compound & case & functional & remark & squared thickness-mode coupling factor k_t² [%] \\
\hline
w-ZnO:Ca with Ca at 25% of cation sites & (0001) thin film under -2% biaxial strain, one quasirandom Zn₃₆Ca₁₂O₄₈ supercell & r2SCAN meta-GGA & not checked against measurements & 11.5 \\
wurtzite-phase ZnO in which sulfur occupies 8.33% of the anion positions & fully relaxed Zn₄₈O₄₄S₄ supercell & r²SCAN+rVV10 & not checked against measurements & 7.6 \\
cation-substituted wurtzite AlN with 25 Mg and 25 Hf atoms per 100 cation sites and the dopants filling neighboring c-plane layers one at a time & fully relaxed Al₂₄Mg₁₂Hf₁₂N₄₈ supercell & r²SCAN+rVV10 & this method missed its lab check & 9.2 \\
wurtzite GaN with Ca on 18.8% of the cation sites and compensating vacancies on 6.25% of the N sites & stress-free, one quasi-random Ga39Ca9N45 cell & DFT-LDA & not checked against measurements; the gap is narrow, which makes responses unsure & 4.6 \\
wurtzite Al₀.₆₇Sc₀.₃₃N co-doped with Mg (2.08% of cation sites) and Si (2.08% of cation sites) & fully relaxed, single Al₃₀Sc₁₆SiMgN₄₈ SQS & r2SCAN meta-GGA & the same calculation in r2SCAN+rVV10 missed its lab check & 19.2 \\